Within r²SCAN, In7Au3La (R-3c) is found to have a ħω_p of 3.43 eV, a root-mean-square Fermi velocity of 6.86 ×10⁵ m/s, a ρλ of 30.3 ×10⁻¹⁶ Ω m², a minimum plasma frequency of 2.12 eV, a Drude plasma energy (maximum over directions) of 3.93 eV and an electrical resistivity times electron mean free path (ρ·λ) for transport along the best axis of 23.8 ×10⁻¹⁶ Ω m².
Within r2SCAN+rVV10, AuLa2N (Pnma) is found to have a mean ε2 over 800–2500 nm (interband only, no Drude term) of 27.
SrCaMg2Ni (P4/mmm) was studied in r²SCAN, where its interband contribution to ε2 at 3 eV equals 8.1 and its interband contribution to ε2 at 5 eV equals 2.9.
Within r²SCAN, PdCeSi (P6_3/mmc) is found to have a formation energy of -0.9 eV atom⁻¹.
K2NpS4 (I4/mmm) was studied in r2SCAN+rVV10, where its electron effective mass equals 5.20 m_e.
Within HSE, Mn3La2SrO9 (P-3m1) is found to have a magnitude of the largest Mn magnetic moment within atomic spheres of 3.26 μB.
Within r2SCAN+U+rVV10, FeNaBr4 (Pnma) is found to have an E_above_hull of 22 meV per atom and a density ρ of 3.56 g/cm3.
Zn2MgSrGe2 (P-3m1) was studied in r²SCAN, where its average atomic basin volume of strontium from Bader analysis equals 19.8 Å3, its average atomic basin volume of magnesium from Bader analysis equals 6.5 Å3, its average atomic basin volume of zinc from Bader analysis equals 19.3 Å3 and its average atomic basin volume of germanium from Bader analysis equals 29.9 Å3.